Calculations on a Zn atom (neighbours O at 1.97, 1.99 and 2.03 Å; H at 1.56 Å; nearest metal Zn at 2.90 Å; 1.56 Å from the defect) at interstitial H (charge -1; as H on metal; nearest metals Zn at 1.6 Å, Ga at 2.6 Å, Zn at 2.7 Å, Zn at 3.0 Å and Ga at 3.0 Å) in amorphous Ga-Zn-O with Ga:Zn = 1:5 with r2SCAN ΔSCF (remark: not checked against measurements; a learned potential made the glass; usually not the lowest form at this charge; includes a lasting rearrangement of the glass; without the cell's charged background, about 0.2 eV higher per unit of positive charge) yield a core-level Zn 2p binding-energy shift (relative to its element's mean in the defect-free film) of 0.01 eV.

Calculations on Os_Zn in B4 ZnO (charge +1, spin 3/2, about Cs symmetry, nucleus: O with 3 Zn at 1.95 to 1.97 Å and 1 Os at 2.25 Å, 2.25 Å from the atom with the most spin) with r2SCAN on HSE06 geometries (remark: the ground state is unsure) yield a quadrupole coupling eQVzz/h of ¹⁷O of 1.48 MHz and a net spin on the atom (in its Voronoi cell) of 0.171 electrons.

With r2SCAN, we obtain for H_i near the interfaces of ZrO2 with a SiO2 interlayer on Si(001) (depth 1.6 Å into a-ZrO2 from the second SiO2–ZrO2 interface (interface 3), q = +1: 1 O neighbours, q = -1: 2 Zr neighbours) (remark: one site in one model; shallow levels aren't counted; its depth differs with its charge) a stable charge with the Fermi level at the VBM of Si of 1 e and a stable charge with the Fermi level at the CBM of Si of -1 e.

Calculations on a Ga atom (bonded to 3 C, and to N of the surface) of intact adsorbed GaEt3 on clean, distorted cubic TaN(100) surface (adsorbed at an areal density of 0.65/nm²) with PBEsol ΔSCF on r2SCAN+rVV10 geometries (remark: its lab check passed, but had no case like this; the thin slab distorts; the surface is metastable, as it has a lower form; the slab is probably too thin, so it may be 0.4 eV off; its calibration, in a metal, may not carry over) yield a core-level Ga 2p3/2 binding energy (from the Fermi level, calibrated to one measured line) of 1116.89 eV.

Calculations on the Ta-C pair (Ta on Ru's site and interstitial C) in Ru [P63/mmc] (96-site supercell, 2.12 Å apart, sharing 4 host neighbours, C beside 5 Ru) with r2SCAN (remark: not checked against measurements) yield a binding energy (positive if they attract) of 0.245 eV.

Calculations on an O atom (bonded to 1 Si at 1.66 Å and 1 Ta at 1.92 Å with an angle of 141°; 2.7 Å from the defect's centre; 2.2 Å into the amorphous SiO2 from the electrode's outer plane) at interstitial N (2.0 Å into the amorphous SiO2 from the electrode's outer plane) in a stack of amorphous SiO2 capacitor with TaN(001) electrodes and 4.0 excess O atoms per nm² with PBEsol ΔSCF on r2SCAN geometries (remark: atoms' shifts narrowly missed their lab check; one small model of the interface; atoms move off their sites; the shift's zero is unsure by a few tenths of an eV) yield a core-level O 1s binding-energy shift (relative to the mean line 3 to 5.5 Å from the metal in the amorphous SiO2 without the defect) of -1.79 eV, an initial-state part of the O 1s shift (relative to the mean line 3 to 5.5 Å from the metal in the amorphous SiO2 without the defect) of -0.19 eV and a final-state (screening) part of the O 1s shift (relative to the mean line 3 to 5.5 Å from the metal in the amorphous SiO2 without the defect) of -1.60 eV.

Calculations on a nearest-neighbor N_i–Si_Hf pair in monoclinic HfO2 [P2_1/c] (charge +2, spin 1/2, about C1 symmetry, nucleus: Hf with 7 O at 2.01 to 2.31 Å, 3.18 Å from the atom with the most spin) with HSE06 yield a net spin on the atom (in its Voronoi cell) of 0.012 electrons, a net s spin on the atom (in its PAW sphere) of 0.001 electrons, a net p spin on the atom (in its PAW sphere) of 0.002 electrons and a net d spin on the atom (in its PAW sphere) of 0.008 electrons.

Calculations on the band of the Si-O stretch of OH bonded to Si (mixed with the motion of the slab's own bonds; bend of OH bonded to Ge; 6 modes per cell) at the reacting site before the step Ge-O-H* + HfCl4 → Ge-O-HfCl3* + HCl (earlier: GeCl4 binds at O-H and loses Cl as HCl, then H2O replaces the grafted group's Cl with OH, releasing HCl (three times)) on (101)-oriented alpha-cristobalite SiO2 with 4.9 Q3 Si-OH surface sites per nm² (cell area 1.6 nm²) with r2SCAN+rVV10 (remark: such values missed their lab check in r2SCAN+rVV10) yield a harmonic wavenumber (intensity-weighted mean) of 921 cm-1 and a harmonic wavenumber with D in place of H of 888 cm-1.